Boltzmann equation in r²SCAN, with La's mass set to 175 gives lanthanum stannate pyrochlore (temperature: 300, mass of: La, mass: 175.0) a mean lattice thermal conductivity at 300 K by the Boltzmann equation in r2SCAN, with one element's mass changed of 6.94 W/(m K), a lattice thermal conductivity in its best direction at 300 K by the Boltzmann equation in r2SCAN, with one element's mass changed of 6.94 W/(m K), a lattice thermal conductivity in its worst direction at 300 K by the Boltzmann equation in r2SCAN, with one element's mass changed of 6.94 W/(m K), a ratio of the best direction's lattice thermal conductivity to the worst's at 300 K by the Boltzmann equation in r2SCAN, with one element's mass changed of 1.00, a mean lattice thermal conductivity with one isotope of each element at 300 K by the Boltzmann equation in r2SCAN, with one element's mass changed of 6.96 W/(m K) and a mean width of the phonons, as a share of their frequency, at 300 K by the Boltzmann equation in r2SCAN, with one element's mass changed of 2.00 %.
r2SCAN predicts that tetragonal Fe₅Ni₄ (space group I4/mmm, No. 139) has a largest atomic moment of 3.00 μB, a magnetisation of 1.95 T, a size of the spin polarisation at Fermi level of 34 % and a lead of parallel spins over the best other order of 103 meV per magnetic atom.
r²SCAN, with independent particles predicts that spinel CuCrTiS₄ (space group Imma, No. 74) has a film's extinction coefficient k at 365 nm of 1.53 and a film's refractive index n at 365 nm of 2.89.
r2SCAN predicts that nickelskutterudite (NiAs3) (space group Im-3) has a formation energy of -0.20 eV per atom.
r2SCAN gives Mn4RhS8 (space group R3m) a formation energy of -0.81 eV per atom.
an independent-particle absorption spectrum (r²SCAN, shifted to HSE06's gap) predicts that orthorhombic SrPbGeO₄ (space group P2₁2₁2₁, No. 19) has a calculated height of the onset of absorption above the band gap of 0.05 eV, a birefringence at 589 nm of 0.019 and a refractive index at 589 nm of 2.01.
PBEsol, with HSE06's band energies gives sulvanite Cu3NbS4 (space group P-43m) an acoustic phonons' share of the holes' resistance, to the nearest 5% of 20 %, a momentum relaxation time of holes of 85 fs, a hole mobility from full matrix elements, along the best axis of 150 cm²/(V s), a size of the Seebeck coefficient with 10¹⁸ holes per cm³, by that model of 510 μV/K, a holes' density-of-states mass on HSE06's bands of 1.26 mₑ and a weighted hole mobility, the mobility times the density-of-states mass to the power 3/2 of 220 cm²/(V s).
TASK predicts that tetragonal CuZn₂GaS₄ (space group I4̄2m, No. 121) has a calculated excess of the least direct gap over the band gap in TASK of 0.00 eV.
phonons alone in PBEsol, at 300 K predicts that hexagonal TiO (titanium monoxide) (space group P6̄2m, No. 189) has a mean free path of electrons at 300 K of 21.4 nm.
r2SCAN gives orthorhombic HoPtGe (space group Pnma, No. 62) a phonon-limited resistivity at 300 K along the best direction in r2SCAN of 23.74 μΩ cm.
r2SCAN gives the (010) surface of KNd(CO3)2 (space group Pmn21) a surface energy of 1.16 J/m².
HISS gives monoclinic SiC₄N₄H₁₀ (space group P2₁, No. 4) a calculated band gap by HISS of 7.56 eV and a calculated excess of the least direct gap over the band gap by HISS of 0.00 eV.
r2SCAN gives A15 V₃Co a mean linear thermal expansion at 300 K in the full quasi-harmonic approximation by r2SCAN of 6.9 10⁻⁶/K and a share of the positive part of the expansion at 300 K that modes with a negative Grüneisen parameter cancel, by r2SCAN of 0.00 %.
r2SCAN predicts that LiCuO (space group I4/mmm) has a lattice thermal conductivity in its best direction at 300 K by the Boltzmann equation in r2SCAN of 8.23 W/(m K).
r2SCAN predicts that Y4AuGa12 (space group Im-3m) has a density of 7.19 g/cm³, an energy above competing phases of 10 meV/atom, a cohesive energy of 3.76 eV/atom and a states at Fermi level of 0.30 per eV per atom.
HSE06+D3 gives LiCaCl3 (space group Cmc21) a net magnetic moment of 0.00 μB per atom.